DFT results

| compound | symmetry | system | method | result |
|---|---|---|---|---|
| Au2TeBr6 | R-3, No. 148 | - | r2SCAN+D3(BJ) | Voigt–Reuss–Hill shear modulus 4.91 GPa; Young's modulus E in the Hill approximation 13.59 GPa; elastic stiffness c11 30.83 GPa; elastic stiffness c12 25.20 GPa; elastic stiffness c13 11.08 GPa |
| Ar | Im-3m, No. 229 | at 2 GPa | HSE06+D3 | volume per atom 31 A^3/atom |
| SrMnPtAs2 | F222, No. 22 | - | DFT-PBEsol | heat of formation -0.6 eV atom⁻¹ |
| NaErO2 | I41/amd, No. 141 | - | MACE-MPA-0 (machine-learned potential) | heat of formation -3.0 eV atom⁻¹ |
| CrNi8 | I4/mmm, No. 139 | - | PET-OMat-S (machine-learned potential) | min. optical phonon freq. at Γ (imag. as negative) 177.5 cm⁻¹ |
| Pt5AuP | P4/mmm, No. 123 | - | PET-OMat-S (machine-learned potential) | Voigt–Reuss–Hill shear modulus 40.38 GPa; Young's modulus E in the Hill approximation 113.7 GPa; elastic stiffness c11 250.1 GPa; elastic stiffness c12 221.7 GPa; elastic stiffness c13 160.1 GPa; elastic stiffness c33 265.2 GPa |
| V5CuCo4 | P4/mmm, No. 123 | - | DFT (r2SCAN) | heat of formation 0.0 eV atom⁻¹ |
| HfTe2 | P63mc, No. 186 | - | DFT (r2SCAN) | near-Fermi-level density of states (DOS, window half-width ≈ 0.2 eV) 0.187 states/eV per atom |